Calculated properties

* rock-salt AgCl (0 0 1) surface, film thickness 5.4 Å: DFT-PBEsol γ_surf 0.18 J/m^2
* TiMoP2 in Imm2, (010) surface, 8.2 Å film: DFT (LDA) vacuum work function 4.80 eV
* ordered W0.5Mo0.5Si2 (1 0 0) surface in C2/m, #12, film thickness 3.9 Å: DFT-PBEsol vacuum work function 4.50 eV
* Ta4MoS10 in Cm, #8, 2D slab, 2-layer-thick film: PBE+D3(BJ) cleaving energy 0.58 J/m^2
* Ni2PI in Pmn21: DFT-PBE volume per atom 18.6 Å³ per atom
* Co, (111) surface slab, thickness ≈ 8 Å, Rh substituted for the outermost Co: DFT-PBE vacuum work function 5.13 eV
* ordered Ga0.8Al0.2P in R3m, #160: DFT (LDA) lowest zone-centre optic mode frequency (negative when imaginary) 57.46 1/cm
* ordered Ga0.5Al0.5N in P3m1, #156, neutral aluminum-site vacancy, vs. pure elements, 36 atoms/cell: DFT (LDA) ΔE_f 10.13 eV
* Ca4InAuN2 in Amm2, #38: DFT-PBEsol volume per atom 20.4 Å³ per atom
* PtPdGe2 in Pmc21, (010) surface, 6.2 Å film: DFT-PBEsol calculated band gap 0.00 eV
* SnGeSeO3, 2D slab: DFT-PBE (remark: doubtful: the cell and its end members may not have kept one structure) enthalpy of mixing from the two-dimensional end members SnGeO4 and SnGeSe4 of the same structure type 79.90 meV/atom
* Ta3TiC4 in C2/m, S substituting for C (next to 5 Ta and 1 Ti), 6.25% S: WC mean density of states in a window of roughly ±0.4 eV centred on E_F 0.312 states/eV per atom